We ran EAM (force field) on monoclinic Ag2Pd2Ni (P2/m, #10) and found that its aggregate shear-wave velocity V_S is 1.944 km s⁻¹ and its Debye characteristic temperature from elastic data is 264.7 K.
When tetragonal BaSr2MgO (P4/mmm, #123) is calculated with vdW-DF, the aggregate shear-wave velocity V_S is 2.336 km s⁻¹ and the Debye characteristic temperature from elastic data is 242.8 K.
When orthorhombic ordered Cd0.5Hg0.25Zn0.25Se0.5S0.5 (Pmm2, #25) is calculated with MACE-MPA-0 (machine-learned potential), the aggregate shear-wave velocity V_S is 1.692 km s⁻¹ and the Debye characteristic temperature from elastic data is 189.5 K.
When CaPbGa2O5 (Cm) is calculated with DFT (r2SCAN), the aggregate shear-wave velocity V_S is 2.788 km s⁻¹ and the Debye characteristic temperature from elastic data is 396.9 K.
We ran DFT-PBEsol on MgHg2ZnSeTe3 (Cm) and found that its aggregate shear-wave velocity V_S is 1.534 km s⁻¹ and its Debye characteristic temperature from elastic data is 163.7 K.
We ran DFT-PBEsol on monoclinic Cd3AsBr3 (Pm, #6) and found that its aggregate shear-wave velocity V_S is 1.146 km s⁻¹ and its Debye characteristic temperature from elastic data is 118.5 K.
We ran BEEF-vdW on K2CaTiS4 (P2/m) and found that its aggregate shear-wave velocity V_S is 3.308 km s⁻¹ and its Debye characteristic temperature from elastic data is 376.6 K.
We ran DFT-PBEsol on monoclinic ordered WAl0.5In0.5O4 (Cm, #8) and found that its aggregate shear-wave velocity V_S is 3.654 km s⁻¹ and its Debye characteristic temperature from elastic data is 548.0 K.
When orthorhombic ordered Sr2Sb0.75As0.25 (Amm2, #38) is calculated with MACE-MPA-0 (machine-learned potential), the aggregate shear-wave velocity V_S is 2.039 km s⁻¹ and the Debye characteristic temperature from elastic data is 202.3 K.
When rhombohedral Zn2HfSnO6 (R3, #146) is calculated with DFT-PBEsol, the aggregate shear-wave velocity V_S is 2.405 km s⁻¹ and the Debye characteristic temperature from elastic data is 358.6 K.
We ran Stillinger-Weber (force field) on monoclinic ordered Cd0.25Zn0.75Te0.25Se0.75 (Pm, #6) and found that its aggregate shear-wave velocity V_S is 2.372 km s⁻¹ and its Debye characteristic temperature from elastic data is 268.3 K.
We ran DFT-PBEsol on tetragonal TaVCr4Ga2 (I4/mmm, #139) (remark: doubtful) and found that its aggregate shear-wave velocity V_S is 3.181 km s⁻¹ and its Debye characteristic temperature from elastic data is 448.2 K.
We ran PET-OMAD-S (machine-learned potential) on Mg2BeHgZn2TeS5 (P1) and found that its aggregate shear-wave velocity V_S is 2.406 km s⁻¹ and its Debye characteristic temperature from elastic data is 288.5 K.
When SnC3Si6 (Cm) is calculated with DFT-PBEsol, the aggregate shear-wave velocity V_S is 4.698 km s⁻¹ and the Debye characteristic temperature from elastic data is 629.4 K.
We ran MACE-MPA-0 (machine-learned potential) on monoclinic Sr4HfPbO8 (P2/m, #10) and found that its aggregate shear-wave velocity V_S is 2.761 km s⁻¹ and its Debye characteristic temperature from elastic data is 366.8 K.
We ran DFT-PBEsol on cubic V4FeW3 (Im-3m, #229) and found that its aggregate shear-wave velocity V_S is 3.008 km s⁻¹ and its Debye characteristic temperature from elastic data is 420.4 K.